{"compound": "AlGaAs2", "space_group": "R3m, #160", "method": "revTPSS", "hole conductivity effective mass (directional harmonic mean) [m₀]": 0.171}